Calculated properties

- an SnS-type monolayer of SnS, at -2% strain along the armchair axis with the other axis held, in a form with no polar shift, on the polar form's lattice: DFT-PBEsol (remark: not checked against measurements; it has no polar well) energy measured from that of the polar phase 0.00 meV per 4-atom cell
- monolayer GeSe in the SnS structure, at -2% biaxial strain, in a form with the polar displacement turned along the zigzag axis, on the polar form's lattice: r2SCAN+rVV10 (remark: not checked against measurements; the gap closes away from the polar form, so it's sensitive to the k-mesh) energy measured from that of the polar phase 449.90 meV per 4-atom cell
- monolayer GeS in the SnS structure, at +2% strain along the armchair axis with the other axis held, in a form with the polar displacement turned along the zigzag axis, on the polar form's lattice: DFT-PBEsol (remark: not checked against measurements) energy measured from that of the polar phase 140.67 meV per 4-atom cell
- monolayer SnSe in the SnS structure, nonpolar phase at the polar phase's lattice constants, under +1% biaxial strain: DFT (LDA) (remark: not checked against measurements) energy measured from that of the polar phase 1.04 meV per 4-atom cell